Calculated properties

bare (-111) surface of monoclinic ZrO2, surface Zr atom (bonded to 5 O, and to C of the adsorbate; 1.0 Å below the adsorbate-free surface's top heavy atom) beside reacted CF2 (split into CF (on O and Zr) and F (on Zr)), coverage 0.75 per nm²
functional: r²SCAN ΔSCF on r²SCAN+rVV10 geometries
remark: its lab check passed, but had no case like this; other products may be lower; less sure for a transition metal in a compound
Zr 3d5/2 binding energy shift relative to the substrate peak: -0.06 eV
Zr 3d5/2 XPS shift due to initial-state effects, measured from the substrate's own peak: -0.11 eV
final-state contribution to the Zr 3d5/2 core-level shift relative to the substrate peak: 0.05 eV